First-principles data

Within r²SCAN, copper silicide (Cu$_{2}$Si) (Fm-3m) is found to have a calculated density of 6.26 g/cm^3, a decomposition energy ΔE$_{d}$ (compound minus competing phases) of 134 meV per atom, an atomization energy per atom of 4.09 eV/atom and a DOS at the Fermi level of 0.35 per eV per atom.
Within r²SCAN, Ba$_{2}$SrC$_{6}$F$_{5}$ (P6$_{3}$/mmc) is found to have a calculated density of 4.75 g/cm^3, a decomposition energy ΔE$_{d}$ (compound minus competing phases) of 37 meV per atom, an atomization energy per atom of 6.25 eV/atom and a DOS at the Fermi level of 0.12 per eV per atom.
Within r²SCAN, Zr2CuSb3 (P-4m2) is found to have a calculated density of 7.63 g/cm^3, a decomposition energy ΔE$_{d}$ (compound minus competing phases) of 65 meV per atom, an atomization energy per atom of 4.35 eV/atom and a DOS at the Fermi level of 0.45 per eV per atom.
gadolinium tantalum oxide (GdTa$_{7}$O$_{19}$) (P-6c2) was studied in r²SCAN, where its calculated density equals 8.60 g/cm^3, its decomposition energy ΔE$_{d}$ (compound minus competing phases) equals -7 meV per atom and its atomization energy per atom equals 7.41 eV/atom.
sodium lithium tin antimonide (Na$_{2}$Li$_{10}$Sn$_{3}$Sb) (P4/mmm) was studied in r²SCAN, where its calculated density equals 3.24 g/cm^3, its decomposition energy ΔE$_{d}$ (compound minus competing phases) equals 38 meV per atom, its atomization energy per atom equals 2.34 eV/atom and its DOS at the Fermi level equals 0.28 per eV per atom.
Within r²SCAN, intermetallic Rh$_{2}$Pt (Immm) is found to have a calculated density of 15.58 g/cm^3, a decomposition energy ΔE$_{d}$ (compound minus competing phases) of 2 meV per atom, an atomization energy per atom of 5.52 eV/atom and a DOS at the Fermi level of 1.52 per eV per atom.
ruthenium titanium antimonide (Ru$_{2}$TiSb) (I4/mmm) was studied in r2SCAN+rVV10, where its calculated density equals 10.08 g/cm^3, its decomposition energy ΔE$_{d}$ (compound minus competing phases) equals 82 meV per atom, its atomization energy per atom equals 5.76 eV/atom and its DOS at the Fermi level equals 0.41 per eV per atom.
Within r2SCAN+U, thallium niobium tungsten oxide (TlNbWO$_{6}$) (F-43m) is found to have a calculated density of 7.87 g/cm^3 and a decomposition energy ΔE$_{d}$ (compound minus competing phases) of 153 meV per atom.
indium tantalum selenide (InTa$_{3}$Se$_{2}$) (P4/mmm) was studied in PBEsol, where its calculated density equals 11.56 g/cm^3, its decomposition energy ΔE$_{d}$ (compound minus competing phases) equals 74 meV per atom and its DOS at the Fermi level equals 0.58 per eV per atom.
In the lab, CsNdO2 (β-RbScO2 type, P-6m2) shows a density of 6.28 g/cm³ (powder). Within r2SCAN+rVV10, cesium neodymium oxide (CsNdO$_{2}$) (P6$_{3}$/mmc) is found to have a calculated density of 6.44 g/cm^3 and a decomposition energy ΔE$_{d}$ (compound minus competing phases) of -80 meV per atom.
Within r²SCAN, YCuSeS (P3m1) is found to have a calculated density of 5.10 g/cm^3, a decomposition energy ΔE$_{d}$ (compound minus competing phases) of 33 meV per atom and an atomization energy per atom of 4.86 eV/atom.
Within PBEsol, yttrium nickel boride (YNi$_{4}$B) (P6/mmm) is found to have a calculated density of 7.73 g/cm^3, a decomposition energy ΔE$_{d}$ (compound minus competing phases) of -24 meV per atom and a DOS at the Fermi level of 0.40 per eV per atom.
cesium strontium hydride (CsSrH$_{3}$) (Pm-3m) was studied in r²SCAN, where its calculated density equals 3.23 g/cm^3, its decomposition energy ΔE$_{d}$ (compound minus competing phases) equals 23 meV per atom and its atomization energy per atom equals 2.38 eV/atom.
Experiment gives KAgSnS3 (orthorhombic) a density of 3.741 g/cm³ (calculated from X-ray cell). Within r²SCAN, potassium silver tin sulfide (KAgSnS$_{3}$) (Pc) is found to have a calculated density of 3.62 g/cm^3 and an atomization energy per atom of 3.33 eV/atom.
Rb2Tl2HgMn5Te8 (Pba2) was studied in r2SCAN+rVV10, where its calculated density equals 5.97 g/cm^3, its decomposition energy ΔE$_{d}$ (compound minus competing phases) equals 12 meV per atom and its atomization energy per atom equals 3.12 eV/atom.
La4PtGa12 (Im-3m) was studied in r²SCAN, where its calculated density equals 7.55 g/cm^3, its decomposition energy ΔE$_{d}$ (compound minus competing phases) equals 97 meV per atom, its atomization energy per atom equals 3.92 eV/atom and its DOS at the Fermi level equals 0.24 per eV per atom.
As measured, Rh2Te5 (phase not stated) has a density of 8.43 g/cm³. Within r2SCAN+rVV10, rhodium telluride (Rh$_{2}$Te$_{5}$) (P-1) is found to have a calculated density of 8.22 g/cm^3, a decomposition energy ΔE$_{d}$ (compound minus competing phases) of 16 meV per atom, an atomization energy per atom of 3.86 eV/atom and a DOS at the Fermi level of 0.44 per eV per atom.
iron tantalum oxide (Fe$_{7}$TaO$_{12}$) (C2/m) was studied in r²SCAN, where its calculated density equals 5.71 g/cm^3, its decomposition energy ΔE$_{d}$ (compound minus competing phases) equals 92 meV per atom, its atomization energy per atom equals 5.54 eV/atom and its DOS at the Fermi level equals 0.28 per eV per atom.
Within r²SCAN, Na$_{2}$BaGa$_{2}$O$_{2}$N$_{2}$ (P4$_{2}$/m) is found to have a calculated density of 5.02 g/cm^3, a decomposition energy ΔE$_{d}$ (compound minus competing phases) of 30 meV per atom and an atomization energy per atom of 4.12 eV/atom.
Within r2SCAN+rVV10, Mg$_{3}$B$_{2}$O$_{2}$ (R-3m) is found to have a calculated density of 3.19 g/cm^3, a decomposition energy ΔE$_{d}$ (compound minus competing phases) of 64 meV per atom, an atomization energy per atom of 5.14 eV/atom and a DOS at the Fermi level of 0.09 per eV per atom.
Within PBEsol, Ti$_{2}$N$_{2}$F (I4/mmm) is found to have a calculated density of 4.58 g/cm^3, a decomposition energy ΔE$_{d}$ (compound minus competing phases) of -2 meV per atom and a DOS at the Fermi level of 0.38 per eV per atom.
Experimentally, Si2ON2 (Cmc21) has a density of 2.8 g/cm³ (theoretical (fully dense) density). Si2ON2 (Cmc21) was studied in r²SCAN, where its calculated density equals 2.80 g/cm^3, its decomposition energy ΔE$_{d}$ (compound minus competing phases) equals -26 meV per atom and its atomization energy per atom equals 6.18 eV/atom.
Within r2SCAN+rVV10, potassium copper indium selenide (K$_{4}$CuIn$_{5}$Se$_{10}$) (C2) is found to have a calculated density of 4.71 g/cm^3 and an atomization energy per atom of 3.34 eV/atom.
Experiment gives Be2GeO4 (R-3) a density of 3.868 g/cm³. Within r²SCAN, Be2GeO4 (Pc) is found to have a calculated density of 3.95 g/cm^3, a decomposition energy ΔE$_{d}$ (compound minus competing phases) of 60 meV per atom and an atomization energy per atom of 5.70 eV/atom.
Within r²SCAN, CaAl$_{2}$GeO$_{6}$ (P2$_{1}$/c) is found to have a calculated density of 3.98 g/cm^3, a decomposition energy ΔE$_{d}$ (compound minus competing phases) of 43 meV per atom and an atomization energy per atom of 5.93 eV/atom.
Hf3Co2Cu2Sb4 (Cmm2) was studied in r²SCAN, where its calculated density equals 9.52 g/cm^3 and its atomization energy per atom equals 4.64 eV/atom.
Within r²SCAN, vanadium platinum boride (V$_{4}$PtB$_{4}$) (Immm) is found to have a calculated density of 8.37 g/cm^3, an atomization energy per atom of 6.25 eV/atom and a DOS at the Fermi level of 0.604 per eV per atom.
In$_{2}$SbSe$_{2}$ (C2/m) was studied in r2SCAN+rVV10, where its calculated density equals 5.98 g/cm^3, its decomposition energy ΔE$_{d}$ (compound minus competing phases) equals 13 meV per atom and its atomization energy per atom equals 3.22 eV/atom.
Within r2SCAN+U, potassium titanium tungsten oxide (K$_{2}$TiW$_{3}$O$_{12}$) (Pn-3m) is found to have a calculated density of 6.28 g/cm^3 and a decomposition energy ΔE$_{d}$ (compound minus competing phases) of 80 meV per atom.
Within r²SCAN, Gd$_{3}$Mg$_{2}$AlSi$_{2}$O$_{12}$ (I4$_{1}$/acd) is found to have a calculated density of 5.82 g/cm^3, a decomposition energy ΔE$_{d}$ (compound minus competing phases) of -11 meV per atom and an atomization energy per atom of 6.54 eV/atom.
Within r²SCAN, magnesium titanium tantalum nitride (MgTi$_{2}$TaN$_{4}$) (P4/mmm) is found to have a calculated density of 7.55 g/cm^3, a decomposition energy ΔE$_{d}$ (compound minus competing phases) of 64 meV per atom, an atomization energy per atom of 6.37 eV/atom and a DOS at the Fermi level of 0.31 per eV per atom.
copper silver phosphide (CuAgP$_{4}$) (P2$_{1}$) was studied in r²SCAN, where its calculated density equals 4.70 g/cm^3, its decomposition energy ΔE$_{d}$ (compound minus competing phases) equals 24 meV per atom and its atomization energy per atom equals 3.48 eV/atom.